Relaxed structures from a DFT study of MoCl5 adsorbed on Si-terminated tetragonal MoSi2(112) precovered with 6.5 Cl per nm²

They can include metastable forms and reference structures, such as a clean host or a free molecule. Learned potentials proposed many of the starting structures, and made any amorphous part.

A slab (Cl13Mo25Si60, net moment 0.8 μB), relaxed in rev-vdW-DF2 with the first 48 atoms held:
98
Lattice="12.8556 0 0 -3.222 9.6417 0 0 0 27.5" pbc="T T F"
Si 3.178 3.18 6
Si 9.606 3.18 6
Si -0.039 6.394 6
Si 6.389 6.394 6
Si 3.172 9.608 6
Si 9.6 9.608 6
Si 5.609 2.397 6.673
Si 12.036 2.397 6.673
Si 2.392 5.611 6.673
Si 8.82 5.611 6.673
Si -0.825 8.825 6.673
Si 5.603 8.825 6.673
Mo 1.581 1.583 7.321
Mo 8.009 1.583 7.321
Mo 4.793 4.797 7.321
Mo 11.22 4.797 7.321
Mo 1.576 8.011 7.321
Mo 8.004 8.011 7.321
Si 3.982 0.769 7.968
Si 10.41 0.769 7.968
Si 0.765 3.983 7.968
Si 7.193 3.983 7.968
Si 3.977 7.197 7.968
Si 10.404 7.197 7.968
Si 3.196 3.199 8.641
Si 9.624 3.199 8.641
Si -0.02 6.413 8.641
Si 6.407 6.413 8.641
Si 3.191 9.627 8.641
Si 9.619 9.627 8.641
Mo 5.597 2.385 9.289
Mo 12.024 2.385 9.289
Mo 2.38 5.599 9.289
Mo 8.808 5.599 9.289
Mo -0.836 8.813 9.289
Mo 5.591 8.813 9.289
Si 1.57 1.571 9.937
Si 7.997 1.571 9.937
Si 4.781 4.785 9.937
Si 11.209 4.785 9.937
Si 1.564 7.999 9.937
Si 7.992 7.999 9.937
Si 4 0.787 10.609
Si 10.428 0.787 10.609
Si 0.784 4.001 10.609
Si 7.212 4.001 10.609
Si 3.995 7.215 10.609
Si 10.423 7.215 10.609
Mo 3.206 3.182 11.232
Mo 3.184 9.617 11.215
Mo 9.616 3.225 11.288
Mo -0.026 6.408 11.335
Mo 6.402 6.387 11.276
Mo 9.591 9.624 11.262
Si 5.621 2.362 11.883
Si 2.402 5.602 11.883
Si 8.751 5.689 11.863
Si -0.835 8.8 11.904
Si 5.566 8.818 11.894
Si 12.012 2.364 12.051
Si 8.021 1.58 12.418
Si -1.441 4.715 12.538
Si 1.636 1.629 12.61
Si 1.63 8.034 12.647
Si 4.809 4.752 12.71
Si 7.971 8.053 12.679
Mo 4.028 0.772 13.12
Mo 3.989 7.207 13.105
Mo 10.351 0.794 13.218
Mo 0.916 4.026 13.189
Mo 7.264 3.882 13.27
Mo 10.38 7.272 13.267
Si 0.179 0.021 13.765
Si 3.26 3.085 13.787
Si 6.286 6.667 13.829
Si 9.585 4.713 13.911
Si -0.07 6.255 14.018
Si 2.962 9.299 14.379
Si 5.713 2.172 14.49
Si 2.843 5.428 14.492
Si -0.556 8.844 14.521
Si 8.796 2.245 14.601
Si 5.495 8.916 14.569
Si 11.754 1.423 15.158
Cl 6.769 5.25 15.394
Cl 9.196 7.578 15.448
Cl 0.257 3.114 15.454
Cl 10.41 4.759 16.028
Mo -1.405 7.005 16.094
Cl 2.407 8.735 16.332
Cl 5.289 2.434 16.514
Cl 3.292 5.185 16.507
Cl 5.74 8.444 16.591
Cl -1.001 9.382 16.634
Cl 8.552 2.197 16.658
Cl 11.679 0.889 17.135
Cl 0.393 6.18 17.263
Cl 10.372 7.033 18.245

A slab (Cl13Mo25Si60, net moment 1.8 μB), relaxed in rev-vdW-DF2 with the first 48 atoms held:
98
Lattice="12.8556 0 0 -3.222 9.6417 0 0 0 27.5" pbc="T T F"
Si 3.178 3.18 6
Si 9.606 3.18 6
Si -0.039 6.394 6
Si 6.389 6.394 6
Si 3.172 9.608 6
Si 9.6 9.608 6
Si 5.609 2.397 6.673
Si 12.036 2.397 6.673
Si 2.392 5.611 6.673
Si 8.82 5.611 6.673
Si -0.825 8.825 6.673
Si 5.603 8.825 6.673
Mo 1.581 1.583 7.321
Mo 8.009 1.583 7.321
Mo 4.793 4.797 7.321
Mo 11.22 4.797 7.321
Mo 1.576 8.011 7.321
Mo 8.004 8.011 7.321
Si 3.982 0.769 7.968
Si 10.41 0.769 7.968
Si 0.765 3.983 7.968
Si 7.193 3.983 7.968
Si 3.977 7.197 7.968
Si 10.404 7.197 7.968
Si 3.196 3.199 8.641
Si 9.624 3.199 8.641
Si -0.02 6.413 8.641
Si 6.407 6.413 8.641
Si 3.191 9.627 8.641
Si 9.619 9.627 8.641
Mo 5.597 2.385 9.289
Mo 12.024 2.385 9.289
Mo 2.38 5.599 9.289
Mo 8.808 5.599 9.289
Mo -0.836 8.813 9.289
Mo 5.591 8.813 9.289
Si 1.57 1.571 9.937
Si 7.997 1.571 9.937
Si 4.781 4.785 9.937
Si 11.209 4.785 9.937
Si 1.564 7.999 9.937
Si 7.992 7.999 9.937
Si 4 0.787 10.609
Si 10.428 0.787 10.609
Si 0.784 4.001 10.609
Si 7.212 4.001 10.609
Si 3.995 7.215 10.609
Si 10.423 7.215 10.609
Mo 3.195 3.191 11.239
Mo 9.601 3.195 11.233
Mo -0.024 6.404 11.275
Mo 6.406 6.391 11.277
Mo 3.192 9.627 11.261
Mo 9.609 9.612 11.274
Si 5.611 2.397 11.859
Si 2.407 5.601 11.864
Si 8.753 5.66 11.883
Si -0.828 8.827 11.86
Si 5.618 8.818 11.877
Si 12.005 2.376 12.039
Si 8.023 1.613 12.574
Si -1.466 4.734 12.557
Si 1.602 1.615 12.662
Si 4.794 4.771 12.702
Si 1.603 8.011 12.717
Si 8.032 8.017 12.792
Mo 4.011 0.778 13.116
Mo 3.986 7.213 13.107
Mo 10.376 0.798 13.199
Mo 7.215 3.936 13.229
Mo 0.883 4.04 13.184
Mo -2.385 7.233 13.187
Si 3.234 3.112 13.796
Si 6.287 6.635 13.832
Si -3.071 9.557 13.793
Si 3.185 9.573 13.843
Si 0.061 6.372 13.852
Si 9.563 4.854 13.97
Si -0.496 8.68 14.427
Si 5.652 2.275 14.47
Si 9.186 2.617 14.515
Si 2.715 5.495 14.474
Si 5.554 8.93 14.54
Si 11.765 1.358 15.146
Cl 6.715 5.244 15.43
Cl 0.01 3.217 15.456
Cl 9.801 6.381 15.553
Cl 5.416 2.376 16.543
Cl 2.869 5.216 16.542
Cl -1.01 8.94 16.546
Cl 8.887 2.602 16.592
Cl 5.579 8.611 16.605
Cl 2.229 8.6 16.945
Cl 11.792 0.69 17.091
Cl -0.447 5.899 17.828
Mo 0.617 7.827 18.315
Cl -0.421 9.275 19.685
Cl 2.013 6.951 19.872

A slab (Cl13Mo25Si60, net moment 1.8 μB), relaxed in rev-vdW-DF2 with the first 48 atoms held:
98
Lattice="12.8556 0 0 -3.222 9.6417 0 0 0 27.5" pbc="T T F"
Si 3.178 3.18 6
Si 9.606 3.18 6
Si -0.039 6.394 6
Si 6.389 6.394 6
Si 3.172 9.608 6
Si 9.6 9.608 6
Si 5.609 2.397 6.673
Si 12.036 2.397 6.673
Si 2.392 5.611 6.673
Si 8.82 5.611 6.673
Si -0.825 8.825 6.673
Si 5.603 8.825 6.673
Mo 1.581 1.583 7.321
Mo 8.009 1.583 7.321
Mo 4.793 4.797 7.321
Mo 11.22 4.797 7.321
Mo 1.576 8.011 7.321
Mo 8.004 8.011 7.321
Si 3.982 0.769 7.968
Si 10.41 0.769 7.968
Si 0.765 3.983 7.968
Si 7.193 3.983 7.968
Si 3.977 7.197 7.968
Si 10.404 7.197 7.968
Si 3.196 3.199 8.641
Si 9.624 3.199 8.641
Si -0.02 6.413 8.641
Si 6.407 6.413 8.641
Si 3.191 9.627 8.641
Si 9.619 9.627 8.641
Mo 5.597 2.385 9.289
Mo 12.024 2.385 9.289
Mo 2.38 5.599 9.289
Mo 8.808 5.599 9.289
Mo -0.836 8.813 9.289
Mo 5.591 8.813 9.289
Si 1.57 1.571 9.937
Si 7.997 1.571 9.937
Si 4.781 4.785 9.937
Si 11.209 4.785 9.937
Si 1.564 7.999 9.937
Si 7.992 7.999 9.937
Si 4 0.787 10.609
Si 10.428 0.787 10.609
Si 0.784 4.001 10.609
Si 7.212 4.001 10.609
Si 3.995 7.215 10.609
Si 10.423 7.215 10.609
Mo 9.6 3.194 11.23
Mo -0.03 6.401 11.248
Mo 3.196 3.197 11.265
Mo 6.407 6.393 11.283
Mo 3.192 9.627 11.25
Mo 9.611 9.61 11.282
Si 5.614 2.398 11.85
Si 2.414 5.595 11.856
Si 8.752 5.666 11.883
Si -0.828 8.829 11.861
Si 5.619 8.82 11.877
Si 12.006 2.367 12.039
Si -1.476 4.729 12.532
Si 8.02 1.613 12.585
Si 1.614 1.627 12.691
Si 4.794 4.789 12.709
Si 1.583 8.008 12.722
Si 8.038 8.017 12.802
Mo 4.015 0.771 13.116
Mo 3.973 7.221 13.097
Mo 10.374 0.793 13.203
Mo 7.221 3.941 13.231
Mo 0.87 4.048 13.188
Mo -2.37 7.233 13.198
Si 0.029 6.382 13.786
Si 6.266 6.66 13.846
Si -3.041 9.568 13.808
Si 3.17 9.592 13.815
Si 3.229 3.165 13.864
Si 9.567 4.878 13.971
Si 5.59 2.33 14.424
Si 9.217 2.642 14.499
Si 2.468 5.731 14.469
Si -0.459 8.685 14.476
Si 5.488 8.975 14.545
Si 11.754 1.35 15.148
Cl -0.134 3.292 15.43
Cl 6.729 5.249 15.432
Cl 9.854 6.37 15.581
Cl 2.364 5.868 16.549
Cl 5.77 2.049 16.579
Cl 9.04 2.695 16.598
Cl -0.51 8.577 16.56
Cl 5.38 8.712 16.619
Cl 11.844 0.646 17.078
Cl 2.509 2.371 17.072
Mo 4.128 2.761 18.587
Cl 5.267 4.7 18.58
Cl 5.102 0.98 19.548
Cl 2.739 3.274 20.299

A slab (Cl13Mo25Si60), relaxed in rev-vdW-DF2 with the first 48 atoms held:
98
Lattice="12.8556 0 0 -3.222 9.6417 0 0 0 27.5" pbc="T T F"
Si 3.178 3.18 6
Si 9.606 3.18 6
Si -0.039 6.394 6
Si 6.389 6.394 6
Si 3.172 9.608 6
Si 9.6 9.608 6
Si 5.609 2.397 6.673
Si 12.036 2.397 6.673
Si 2.392 5.611 6.673
Si 8.82 5.611 6.673
Si -0.825 8.825 6.673
Si 5.603 8.825 6.673
Mo 1.581 1.583 7.321
Mo 8.009 1.583 7.321
Mo 4.793 4.797 7.321
Mo 11.22 4.797 7.321
Mo 1.576 8.011 7.321
Mo 8.004 8.011 7.321
Si 3.982 0.769 7.968
Si 10.41 0.769 7.968
Si 0.765 3.983 7.968
Si 7.193 3.983 7.968
Si 3.977 7.197 7.968
Si 10.404 7.197 7.968
Si 3.196 3.199 8.641
Si 9.624 3.199 8.641
Si -0.02 6.413 8.641
Si 6.407 6.413 8.641
Si 3.191 9.627 8.641
Si 9.619 9.627 8.641
Mo 5.597 2.385 9.289
Mo 12.024 2.385 9.289
Mo 2.38 5.599 9.289
Mo 8.808 5.599 9.289
Mo -0.836 8.813 9.289
Mo 5.591 8.813 9.289
Si 1.57 1.571 9.937
Si 7.997 1.571 9.937
Si 4.781 4.785 9.937
Si 11.209 4.785 9.937
Si 1.564 7.999 9.937
Si 7.992 7.999 9.937
Si 4 0.787 10.609
Si 10.428 0.787 10.609
Si 0.784 4.001 10.609
Si 7.212 4.001 10.609
Si 3.995 7.215 10.609
Si 10.423 7.215 10.609
Mo 6.401 6.405 11.226
Mo 3.182 9.617 11.223
Mo 9.61 9.602 11.238
Mo 3.179 3.2 11.264
Mo 9.621 3.184 11.304
Mo -0.046 6.408 11.302
Si 2.366 5.617 11.906
Si 8.794 5.61 11.884
Si -0.834 8.813 11.896
Si 5.583 8.79 11.889
Si 5.611 2.369 12.015
Si 12.021 2.366 12.011
Si 8.009 8.029 12.359
Si 1.582 8.05 12.542
Si 1.602 1.64 12.642
Si -1.579 4.818 12.608
Si 7.963 1.614 12.659
Si 4.833 4.882 12.651
Mo 10.461 0.665 13.196
Mo 3.984 0.798 13.17
Mo 0.807 4.058 13.248
Mo 7.212 4.104 13.198
Mo 10.378 7.229 13.202
Mo 3.986 7.251 13.164
Si -0.003 0.081 13.749
Si 3.219 3.36 13.755
Si 9.517 3.584 13.787
Si -0.156 6.418 14.127
Si 5.039 9.35 14.343
Si 8.544 5.944 14.442
Si 6.02 6.329 14.435
Si 2.57 9.135 14.425
Si 2.454 5.784 14.532
Si -1.034 9.315 14.539
Si 7.838 8.332 14.818
Si 4.674 2.076 15.137
Cl 10.344 2.151 15.245
Cl 6.606 3.02 15.415
Cl 0.432 3.159 15.444
Mo 11.303 4.54 15.359
Cl -0.476 6.432 16.41
Cl 2.108 8.72 16.433
Cl 5.167 9.612 16.438
Cl 9.13 5.429 16.454
Cl 5.827 6.013 16.512
Cl 2.61 5.411 16.566
Cl -1.329 9.51 16.587
Cl 8.284 8.682 16.809
Cl 4.071 2.266 17.086
Cl 11.313 3.759 17.655

A slab (Cl13Mo25Si60), relaxed in rev-vdW-DF2 with the first 48 atoms held:
98
Lattice="12.8556 0 0 -3.222 9.6417 0 0 0 27.5" pbc="T T F"
Si 3.178 3.18 6
Si 9.606 3.18 6
Si -0.039 6.394 6
Si 6.389 6.394 6
Si 3.172 9.608 6
Si 9.6 9.608 6
Si 5.609 2.397 6.673
Si 12.036 2.397 6.673
Si 2.392 5.611 6.673
Si 8.82 5.611 6.673
Si -0.825 8.825 6.673
Si 5.603 8.825 6.673
Mo 1.581 1.583 7.321
Mo 8.009 1.583 7.321
Mo 4.793 4.797 7.321
Mo 11.22 4.797 7.321
Mo 1.576 8.011 7.321
Mo 8.004 8.011 7.321
Si 3.982 0.769 7.968
Si 10.41 0.769 7.968
Si 0.765 3.983 7.968
Si 7.193 3.983 7.968
Si 3.977 7.197 7.968
Si 10.404 7.197 7.968
Si 3.196 3.199 8.641
Si 9.624 3.199 8.641
Si -0.02 6.413 8.641
Si 6.407 6.413 8.641
Si 3.191 9.627 8.641
Si 9.619 9.627 8.641
Mo 5.597 2.385 9.289
Mo 12.024 2.385 9.289
Mo 2.38 5.599 9.289
Mo 8.808 5.599 9.289
Mo -0.836 8.813 9.289
Mo 5.591 8.813 9.289
Si 1.57 1.571 9.937
Si 7.997 1.571 9.937
Si 4.781 4.785 9.937
Si 11.209 4.785 9.937
Si 1.564 7.999 9.937
Si 7.992 7.999 9.937
Si 4 0.787 10.609
Si 10.428 0.787 10.609
Si 0.784 4.001 10.609
Si 7.212 4.001 10.609
Si 3.995 7.215 10.609
Si 10.423 7.215 10.609
Mo 3.184 9.605 11.23
Mo 9.621 9.601 11.235
Mo 3.185 3.206 11.256
Mo 9.61 3.187 11.28
Mo -0.049 6.408 11.306
Mo 6.401 6.426 11.294
Si 2.369 5.618 11.915
Si 8.825 5.611 11.873
Si -0.831 8.809 11.899
Si 5.56 8.819 11.922
Si 5.595 2.372 12.013
Si 12.014 2.372 12.007
Si 8 8.076 12.335
Si 7.928 1.631 12.648
Si 1.622 1.651 12.611
Si -1.58 4.812 12.618
Si 4.787 4.836 12.639
Si 1.587 8.069 12.558
Mo 10.463 0.689 13.182
Mo 3.982 0.799 13.171
Mo 0.792 4.03 13.202
Mo 7.236 4.093 13.165
Mo 10.351 7.238 13.234
Mo 3.939 7.237 13.264
Si -0.001 0.137 13.741
Si 9.532 3.43 13.731
Si 3.169 3.404 13.771
Si 6.459 6.421 13.884
Si -0.234 6.486 14.195
Si 4.939 9.55 14.347
Si 8.821 5.673 14.49
Si 2.114 5.919 14.494
Si 2.566 9.205 14.464
Si -1.043 9.359 14.551
Si 8.099 8.152 14.735
Si 4.622 2.139 15.132
Cl 10.312 2.142 15.288
Cl 0.342 3.122 15.371
Cl 6.499 3.206 15.419
Mo 11.217 4.551 15.408
Cl 5.085 6.516 15.539
Cl 8.37 0.103 16.448
Cl 2.394 5.439 16.514
Cl -0.673 6.483 16.496
Cl 2.083 8.75 16.461
Cl 9.03 5.286 16.586
Cl -1.405 9.58 16.589
Cl 8.167 8.475 16.78
Cl 4.04 2.286 17.096
Cl 11.387 3.693 17.67

A slab (Cl13Mo25Si60, net moment 1.1 μB), relaxed in rev-vdW-DF2 with the first 48 atoms held:
98
Lattice="12.8556 0 0 -3.222 9.6417 0 0 0 27.5" pbc="T T F"
Si 3.178 3.18 6
Si 9.606 3.18 6
Si -0.039 6.394 6
Si 6.389 6.394 6
Si 3.172 9.608 6
Si 9.6 9.608 6
Si 5.609 2.397 6.673
Si 12.036 2.397 6.673
Si 2.392 5.611 6.673
Si 8.82 5.611 6.673
Si -0.825 8.825 6.673
Si 5.603 8.825 6.673
Mo 1.581 1.583 7.321
Mo 8.009 1.583 7.321
Mo 4.793 4.797 7.321
Mo 11.22 4.797 7.321
Mo 1.576 8.011 7.321
Mo 8.004 8.011 7.321
Si 3.982 0.769 7.968
Si 10.41 0.769 7.968
Si 0.765 3.983 7.968
Si 7.193 3.983 7.968
Si 3.977 7.197 7.968
Si 10.404 7.197 7.968
Si 3.196 3.199 8.641
Si 9.624 3.199 8.641
Si -0.02 6.413 8.641
Si 6.407 6.413 8.641
Si 3.191 9.627 8.641
Si 9.619 9.627 8.641
Mo 5.597 2.385 9.289
Mo 12.024 2.385 9.289
Mo 2.38 5.599 9.289
Mo 8.808 5.599 9.289
Mo -0.836 8.813 9.289
Mo 5.591 8.813 9.289
Si 1.57 1.571 9.937
Si 7.997 1.571 9.937
Si 4.781 4.785 9.937
Si 11.209 4.785 9.937
Si 1.564 7.999 9.937
Si 7.992 7.999 9.937
Si 4 0.787 10.609
Si 10.428 0.787 10.609
Si 0.784 4.001 10.609
Si 7.212 4.001 10.609
Si 3.995 7.215 10.609
Si 10.423 7.215 10.609
Mo 3.191 3.2 11.246
Mo 9.608 3.188 11.222
Mo -0.03 6.407 11.259
Mo 6.408 6.405 11.252
Mo 3.191 9.622 11.252
Mo 9.611 9.608 11.273
Si 5.618 2.396 11.865
Si 2.408 5.608 11.862
Si 8.765 5.656 11.871
Si -0.825 8.834 11.866
Si 5.619 8.807 11.881
Si 12 2.383 12.04
Si 8.022 1.592 12.599
Si -1.527 4.741 12.597
Si 1.604 1.62 12.68
Si 4.8 4.79 12.748
Si 1.608 8.013 12.756
Si 8.009 7.992 12.787
Mo 4.018 0.794 13.113
Mo 4.009 7.213 13.113
Mo 10.392 0.776 13.19
Mo 7.208 3.982 13.153
Mo 0.862 4.051 13.179
Mo -2.382 7.232 13.202
Si 3.204 3.148 13.815
Si 0.036 6.382 13.806
Si -3.071 9.563 13.793
Si 3.188 9.606 13.836
Si 6.397 6.32 13.879
Si 9.446 4.921 14.042
Si 5.583 2.467 14.482
Si 9.181 2.626 14.474
Si 2.574 5.625 14.473
Si -0.474 8.703 14.467
Si 5.683 8.734 14.502
Si 11.748 1.375 15.144
Cl -0.034 3.25 15.459
Cl 9.812 6.421 15.601
Cl 8.823 2.518 16.524
Cl -0.582 8.75 16.547
Cl 5.371 2.413 16.56
Cl 2.525 5.585 16.558
Cl 5.518 8.584 16.573
Cl 11.777 0.685 17.074
Cl 7.057 5.473 17.673
Cl 9.945 4.69 18.943
Cl 9.727 7.864 19.239
Mo 8.238 6.19 19.443
Cl 6.59 7.746 19.925
Cl 7.922 5.194 21.422

A slab (Cl8Mo24Si60), relaxed in rev-vdW-DF2 with the first 48 atoms held:
92
Lattice="12.8556 0 0 -3.222 9.6417 0 0 0 27.5" pbc="T T F"
Si 3.178 3.18 6
Si 9.606 3.18 6
Si -0.039 6.394 6
Si 6.389 6.394 6
Si 3.172 9.608 6
Si 9.6 9.608 6
Si 5.609 2.397 6.673
Si 12.036 2.397 6.673
Si 2.392 5.611 6.673
Si 8.82 5.611 6.673
Si -0.825 8.825 6.673
Si 5.603 8.825 6.673
Mo 1.581 1.583 7.321
Mo 8.009 1.583 7.321
Mo 4.793 4.797 7.321
Mo 11.22 4.797 7.321
Mo 1.576 8.011 7.321
Mo 8.004 8.011 7.321
Si 3.982 0.769 7.968
Si 10.41 0.769 7.968
Si 0.765 3.983 7.968
Si 7.193 3.983 7.968
Si 3.977 7.197 7.968
Si 10.404 7.197 7.968
Si 3.196 3.199 8.641
Si 9.624 3.199 8.641
Si -0.02 6.413 8.641
Si 6.407 6.413 8.641
Si 3.191 9.627 8.641
Si 9.619 9.627 8.641
Mo 5.597 2.385 9.289
Mo 12.024 2.385 9.289
Mo 2.38 5.599 9.289
Mo 8.808 5.599 9.289
Mo -0.836 8.813 9.289
Mo 5.591 8.813 9.289
Si 1.57 1.571 9.937
Si 7.997 1.571 9.937
Si 4.781 4.785 9.937
Si 11.209 4.785 9.937
Si 1.564 7.999 9.937
Si 7.992 7.999 9.937
Si 4 0.787 10.609
Si 10.428 0.787 10.609
Si 0.784 4.001 10.609
Si 7.212 4.001 10.609
Si 3.995 7.215 10.609
Si 10.423 7.215 10.609
Mo 9.6 3.194 11.235
Mo 3.197 3.188 11.254
Mo -0.027 6.4 11.262
Mo 6.407 6.393 11.281
Mo 3.18 9.629 11.26
Mo 9.611 9.61 11.279
Si 5.612 2.403 11.852
Si 2.409 5.603 11.859
Si 8.756 5.66 11.883
Si -0.839 8.833 11.852
Si 5.626 8.818 11.874
Si 12.005 2.368 12.039
Si -1.474 4.726 12.543
Si 8.023 1.612 12.581
Si 1.605 1.622 12.667
Si 4.803 4.78 12.711
Si 1.607 7.998 12.695
Si 8.037 8.013 12.809
Mo 3.984 7.221 13.102
Mo 4.019 0.799 13.151
Mo 10.374 0.798 13.204
Mo 7.223 3.94 13.233
Mo 0.878 4.039 13.18
Mo -2.373 7.232 13.188
Si 3.252 3.157 13.817
Si 0.062 6.338 13.827
Si 6.287 6.65 13.845
Si -3.065 9.56 13.803
Si 3.194 9.573 13.827
Si 9.573 4.876 13.984
Si -0.426 8.638 14.303
Si 5.708 2.262 14.468
Si 9.208 2.636 14.509
Si 2.662 5.549 14.468
Si 5.534 8.949 14.545
Si 11.763 1.347 15.149
Cl 6.722 5.247 15.442
Cl -0.005 3.217 15.464
Cl 9.893 6.359 15.619
Cl 5.463 2.261 16.545
Cl 8.934 2.633 16.594
Cl 2.613 5.524 16.56
Cl 5.409 8.674 16.617
Cl 11.808 0.639 17.085
